Simulation summary

C substituting for O, with extra H, close to the interface of amorphous Al₂O₃ with bixbyite-type In₂O₃(001), d_int = 0.4 Å (in a-Al₂O₃, from interface #1) by DFT (r2SCAN) (remark: one site in one model; a metastable level in HSE06; the defect moves or rebonds away from this site; includes a wider rearrangement of the stack; the same calculation in HSE06 missed its lab check) -> ε(+4/+3) above E_V of bixbyite In₂O₃ 1.19 eV